Simulation summary

* orthorhombic BiAgRbCs (space group Ama2): DFT-PBEsol electron band mass 0.18 m_e
* orthorhombic KO (potassium peroxide) (space group Cmce), -0.75% uniaxial deformation along [100]: DFT (LDA) electron band mass 0.94 m_e
* monoclinic Ba2In2O5 (barium indate) (space group C2/m): vdW-DF2 electron band mass 0.31 m_e
* cubic As4GeS8 (space group F-43m), under 4.5 GPa: LAK electron band mass 0.31 m_e
* Li3Cu3P2S8 (space group P1): DFT-PBEsol (remark: doubtful: two programs disagree under PBEsol) electron band mass 1.17 m_e
* orthorhombic Al3In2As3Sb2 (space group Imm2), +1% (001) biaxial strain: DFT (r2SCAN) electron band mass 0.08 m_e
* cyclododecasulfur (sulfur), under 4.5 GPa: r2SCAN+D3(BJ) electron band mass 0.47 m_e
* monoclinic Al2SeS (space group P21/m), using the Ga2SeS cell parameters: DFT (LDA) (remark: doubtful) electron band mass 0.38 m_e
* tetragonal Al5As4Sb (space group I-4), +2.25% uniaxial deformation along [001]: vdW-DF2 electron band mass 0.07 m_e
* tetragonal CaGeTe2 (space group P4/mmm): WC (remark: doubtful: the result may have an error that comes from the set-up or the analysis) electron band mass 0.12 m_e
* CdTe (space group P42/mnm), +2.25% shear strain between [001] and [110]: GLLB-SC electron band mass 0.10 m_e [expt.: unstrained CdTe (F-43m): electron mass = 0.1 m_e (298 K)]
* monoclinic Al4Ga3InAs8 (space group C2), under 1.5 GPa: hybrid DFT (HSE06) electron band mass 0.18 m_e
* rhombohedral Zn3Mg2SSe4 (space group R3m), -1.5% (10-10) biaxial strain: DFT (r2SCAN) electron band mass 0.18 m_e
* cubic CsAu (cesium auride) (space group Pm-3m): WC electron band mass 0.21 m_e
* monoclinic Ga4PAsBiSb (space group Pm): mBJ (remark: doubtful: the gap is so narrow that the bands may be inverted) electron band mass 0.03 m_e
* orthorhombic Hf2CuScN4 (space group Cmcm): DFT (r2SCAN) electron band mass 0.48 m_e